First-principles data

At the r2SCAN+rVV10 level, tetragonal SnBaF4 shows an exfoliation energy of 19.9 meV/Å².